Calculations on tetragonal ordered Ba0.5Ca0.5F2 (space group No. 141) with HSE06+BSE yield a binding energy of the first direct exciton of 1.156 eV, a first bright exciton energy EX of 7.735 eV and a refractive index at λ = 589 nm from the Bethe–Salpeter equation of 1.556.
With HSE06, we obtain for orthorhombic KLi2As (space group No. 59) a theoretical E_gap of 1.38 eV.
Calculations on rhombohedral Li3TaSSe3 (space group No. 160) with SCAN (remark: doubtful: it includes the strain energy of another functional's geometry) yield a ΔEf of -1.20 eV per atom.
With r2SCAN+D3(BJ), we obtain for monoclinic AuPS2 (space group No. 6) (remark: without LO-TO splitting) a highest phonon wavenumber at q = 0 (without LO–TO splitting) of 594 cm-1.
With MS1, we obtain for tetragonal La2Ru4ZnSi3 (space group No. 115) (remark: doubtful: it includes the strain energy of another functional's geometry) a ΔEf of -0.55 eV per atom.
With r2SCAN, we obtain for rocksalt rubidium hydride a Hill-averaged Poisson ratio of 0.211, a speed of sound (longitudinal, polycrystalline) of 2.995 km s⁻¹, a polycrystalline transverse sound velocity of 1.813 km s⁻¹ and a Debye temperature ΘD from the average sound velocity of 198.8 K.
Calculations on Cu2AuBiSe4 (space group I-42m) with optB88-vdW yield a density of electronic states g(E) within roughly 0.4 eV on either side of the Fermi level of 0.608 states/eV per atom.
Calculations on cubic Sn3P4 (space group No. 215) with LDA yield a ΔEf of 0.07 eV per atom.
When unstrained CoPt3 (L1_2 ordered, Pm-3m) is measured, the ordered moment is 1.64 μB (for Co, bulk, chemically ordered, polarized neutron scattering). Calculations on monoclinic CoPt3 (space group No. 12) ((001) in-plane biaxial strain of +3.6%) with LDA yield a density of electronic states g(E) within roughly 0.2 eV on either side of the Fermi level of 1.388 states/eV per atom, a ⟨vF⟩ of 2.939 10⁵ m/s, a near-EF spin polarization of -33.30 % and a maximum spin magnetic moment on a single atom of 1.985 Bohr magnetons.
With r2SCAN+SOC, we obtain for TaNb5Ru2 (space group I4/mmm) a volume per atom of 16.9 Å³/atom.
Calculations on trigonal Au2CrO2 (space group No. 164) ((0001) in-plane biaxial strain of +1%) with PBEsol (remark: doubtful) yield a density of electronic states g(E) within roughly 0.2 eV on either side of the Fermi level of 0.474 states/eV per atom.
Calculations on PtAu5 (space group Cmmm) with r2SCAN yield a lowest ω_opt(Γ) (< 0 if imaginary) of 70.45 cm-1.
With PBEsol, we obtain for tetragonal WRuNi2 (space group No. 139) a lowest ω_opt(Γ) (< 0 if imaginary) of 123.3 cm-1, a phonon contribution to the basal-plane electrical resistivity at 300 K of 37.30 μΩ·cm, a phonon contribution to the c-axis resistivity at 300 K of 30.95 μΩ·cm, an EPC constant λ of 0.535 and an electron mean free path λ (300 K) of 3.315 nm.
With HSEsol, we obtain for orthorhombic YScB4 (space group No. 47) (1:1 superlattice) a theoretical E_gap of 0.00 eV.
With SevenNet-l3i5 (machine-learned potential), we obtain for monoclinic CoNi3Fe2 (space group No. 10) a ΔEf of -0.07 eV per atom.
Calculations on Ti3TaIr2 (space group Cmmm) with PET-OMAD-S (machine-learned potential) yield a ΔEf of -0.63 eV per atom.